Task: estimate the HSE06 result for tetragonal LuHO (lutetium oxyhydride) (#131).
Answer: calculated bandgap 3.92 eV